## ZrPdGe [Pnma]
r2SCAN results
heat of formation: -0.96 eV atom⁻¹